{"formula": "ThGeO4", "sg": "I41/amd", "xc": "HSE06+D3(BJ)", "calculated band gap [eV]": 5.8}
{"formula": "GeSb₄Te₄", "sg": "P-3m1", "case": "Bi-for-Sb substitution (6-fold site), 1 in 16", "xc": "r2SCAN", "remark": "doubtful: it includes the strain energy of another functional's geometry", "substitutional energy [eV]": -0.3}